Simulation summary

crystal; space group; theory; energy above the convex hull [meV atom⁻¹]; cohesive energy [eV/atom]; mass density [g/cm³]
La2SeS2; Immm; r²SCAN+rVV10; 111; 5.84; 4.24